Calculated properties

* Pt in place of one Si atom in the top plane of the Si-terminated hexagonal MoSi2(10-11) surface: rev-vdW-DF2 vertical offset of Pt above the highest atoms of the clean substrate 0.17 Å, displacement Δr of Pt from its nominal lattice site 0.24 Å, Pt–Si nearest-neighbour distance 2.34 Å, Pt–Mo nearest-neighbour distance 2.70 Å, net charge on platinum (Bader partitioning) -0.80 e, maximum atomic displacement d_max in the host 0.11 Å
* Pt in place of one Ti atom 4.7 Å below the Si-terminated C54-TiSi2(111) surface, axes a < b < c: rev-vdW-DF2 (remark: the clean surface is partly reconstructed) vertical offset of Pt above the highest atoms of the clean substrate -4.81 Å, displacement Δr of Pt from its nominal lattice site 0.13 Å, Pt–Si nearest-neighbour distance 2.51 Å, net charge on platinum (Bader partitioning) -1.14 e, maximum atomic displacement d_max in the host 0.18 Å
* Ni/Si-terminated NiSi(111) with one Ni atom 4.0 Å below the surface replaced by Pt, c > a > b cell setting: rev-vdW-DF2 vertical offset of Pt above the highest atoms of the clean substrate -3.93 Å, displacement Δr of Pt from its nominal lattice site 0.05 Å, Pt–Si nearest-neighbour distance 2.38 Å, Pt–Ni nearest-neighbour distance 2.69 Å, net charge on platinum (Bader partitioning) -1.47 e, maximum atomic displacement d_max in the host 0.15 Å
* Pt in place of one Cu atom 3.7 Å below the Cu(110) surface: rev-vdW-DF2 vertical offset of Pt above the highest atoms of the clean substrate -3.72 Å, displacement Δr of Pt from its nominal lattice site 0.02 Å, Pt–Cu nearest-neighbour distance 2.58 Å, net charge on platinum (Bader partitioning) -0.63 e, maximum atomic displacement d_max in the host 0.07 Å